Calculated properties

Q: What does HSE give for MnSe [P-43m]?
A: The computed band gap is 2.67 eV.
In experiments on MnSe (NaCl type, Fm-3m), the band gap is 2.5 eV.

Task: estimate the HSE result for trigonal RaCa2Cl6 [No. 162].
Answer: computed band gap 6.85 eV